First-principles data

## orthorhombic CdSrO₂ [Pnma]
HSE06 with spin-orbit coupling where it matters, over all directions results
m_e*: 0.32 m₀

## monoclinic ThTeSe₂ [P2₁/m], carriers: both
HSE06 with spin-orbit coupling where it matters, over all directions results
m_e*: 0.25 m₀

## monoclinic GaLiO₂ [Cm]
r2SCAN, without spin-orbit coupling, over all directions results
m_e*: 0.59 m₀

## monoclinic ZnAg₂SiO₄ [P2₁/c]
r2SCAN, without spin-orbit coupling, over all directions results
m_e*: 0.43 m₀

## Sb2S3 [R-3m]
HSE06 with spin-orbit coupling where it matters results
m_e*: 0.25 m₀

## monoclinic BiAsO₃ [P2₁/c]
r2SCAN results
m_e*: 0.80 m₀